DFT-PBEsol gives rhombohedral TaSiC2(11-20) (R3m) (9.6 Å slab) an electron work function of 4.1 eV. r2SCAN+SOC gives Nb substituting for V (3-fold site) in V5B2Si (Fmmm) (1 in 20) an average DOS within approximately ±0.4 eV of the Fermi level of 0.402 states/eV per atom. PW91 gives hcp Pd(10-10) (P63/mmc) (18.8 Å slab) an electron work function of 5.2 eV. As measured, Pd (fcc, Fm-3m) has a work function of 5.12 eV. DFT (LDA) predicts that Zn substituting for In (site 3 of 3) in In3GaAl2N6 (P3m1) (1 in 9) (remark: doubtful) has a total spin moment per cell of 0.188 μB and a highest spin magnetic moment among all atomic sites of 0.043 μB. AM05 predicts that a neutral B interstitial in Be5Zr (P6/mmm) (54-atom cell, Zr-rich) (remark: doubtful: it includes the strain energy of another functional's geometry) has a defect formation enthalpy ΔHf of 2.1 eV. DFT-PBEsol predicts that monoclinic Ni2GeSi(001) (P21/m) (5.7 Å slab) has an average nearest-neighbor distance of 2.279 Å, a distance between the top and bottom atomic planes of the slab of 4.416 Å and a shortest interatomic distance of 2.250 Å. DFT-r2SCAN predicts that neutral O_i in orthorhombic TiNbGe4 (F222) (supercell of 36 atoms) has a maximum host-atom displacement of 0.369 Å. DFT-PBEsol predicts that GaP has a unit-cell parameter a of 5.435 Å. As measured, it has a = 5.451 Å (zincblende, 300 K). DFT-PBEsol predicts that the (11-20) surface of WAlN2 (P3m1) (4.5 Å film) has an electron work function of 3.5 eV. DFT-PBE gives neutral Ti_In in Ti2InC MAX phase (supercell of 32 atoms) an average DOS within approximately ±0.4 eV of the Fermi level of 0.560 states/eV per atom. DFT (LDA) predicts that neutral V_S in hexagonal NbWS2Se2 (P-6m2) (supercell of 24 atoms) (remark: doubtful: the average over energy may be far from the value at the Fermi level itself, and can even change the other way) has an average DOS within approximately ±0.4 eV of the Fermi level of 0.493 states/eV per atom. WC predicts that alpha-Mg3Bi2(11-20) (9.3 Å slab) (remark: doubtful: it includes the strain energy of another functional's geometry) has a γ_surf of 0.5 J/m^2.